First-principles data

tetragonal Ni5SiAs [P4/mmm, no. 123] / PBEsol / D(E) averaged from about 0.2 eV below to about 0.2 eV above E_F: 0.558 states/eV per atom / G_VRH: 75.59 GPa / VRH Young's modulus: 202.1 GPa / elastic stiffness c11: 291.8 GPa / elastic stiffness c12: 139.9 GPa / elastic stiffness c13: 184.3 GPa
Heusler InAu2Y / LDA / D(E) averaged from about 0.2 eV below to about 0.2 eV above E_F: 0.391 states/eV per atom / ⟨v_F⟩: 8.505 10⁵ m/s
MgIrPtZn [F-43m] / N12-SX / D(E) averaged from about 0.2 eV below to about 0.2 eV above E_F: 0.207 states/eV per atom / ⟨v_F⟩: 12.17 10⁵ m/s
hexagonal Al3Ni2 [P63/mmc, no. 194], cell parameters taken from Ni2Si3 / r2SCAN / D(E) averaged from about 0.2 eV below to about 0.2 eV above E_F: 0.469 states/eV per atom
rhombohedral Mg2Ti3 [R-3m, no. 166], -2.4% (0001) biaxial strain / LDA (VWN) / D(E) averaged from about 0.2 eV below to about 0.2 eV above E_F: 1.544 states/eV per atom / spin polarization P close to the Fermi level: 4.89 % / largest on-site spin moment: 0.556 μB
tetragonal Ir2HfTiY [I-4m2, no. 119], cell parameters taken from YTiNbIr2 / LDA / D(E) averaged from about 0.2 eV below to about 0.2 eV above E_F: 0.819 states/eV per atom
hexagonal Zr6Ge2Al [P-62m, no. 189] / PBEsol (remark: doubtful: the average over energy may be far from the value at the Fermi level itself, and can even change the other way) / D(E) averaged from about 0.2 eV below to about 0.2 eV above E_F: 1.118 states/eV per atom
orthorhombic Sn2Pd [Pnnm, no. 58] / optB88-vdW / D(E) averaged from about 0.2 eV below to about 0.2 eV above E_F: 0.447 states/eV per atom
orthorhombic FeCrB2 [Amm2, no. 38] / optB88-vdW / D(E) averaged from about 0.2 eV below to about 0.2 eV above E_F: 0.646 states/eV per atom / ⟨v_F⟩: 2.637 10⁵ m/s / spin polarization P close to the Fermi level: -5.29 % / largest on-site spin moment: 1.584 μB
Ta2Ti [I4/mmm] / PBEsol / D(E) averaged from about 0.2 eV below to about 0.2 eV above E_F: 1.841 states/eV per atom / ⟨v_F⟩: 3.296 10⁵ m/s / G_VRH: 41.77 GPa / VRH Young's modulus: 115.7 GPa / elastic stiffness c11: 211.8 GPa / elastic stiffness c12: 136.8 GPa
tetragonal In2Hg2Sr [I4/mmm, no. 139] / rev-vdW-DF2 / D(E) averaged from about 0.2 eV below to about 0.2 eV above E_F: 0.393 states/eV per atom
trigonal BiTl4 [P-3m1, no. 164] / HSE06 / D(E) averaged from about 0.2 eV below to about 0.2 eV above E_F: 0.400 states/eV per atom
HfTaGaC [P-3m1], +1% biaxial strain in the (11-20) plane, other dimensions held / HSE06 / D(E) averaged from about 0.2 eV below to about 0.2 eV above E_F: 0.236 states/eV per atom / energy relative to the unstrained structure: 3.971 meV/atom / avg. in-plane stress (+ = tension): 4.089 GPa
cubic PtPdTi6 [Pm-3, no. 200], +2.25% (110) biaxial strain, out-of-plane dimension fixed / HSE06 / D(E) averaged from about 0.2 eV below to about 0.2 eV above E_F: 0.848 states/eV per atom / energy relative to the unstrained structure: 16.61 meV/atom / avg. in-plane stress (+ = tension): 7.060 GPa
ScMgPt2Al [I-4m2] / LDA / D(E) averaged from about 0.2 eV below to about 0.2 eV above E_F: 0.520 states/eV per atom
TiPt4Al3 [P4/mmm] / HSEsol / D(E) averaged from about 0.2 eV below to about 0.2 eV above E_F: 0.363 states/eV per atom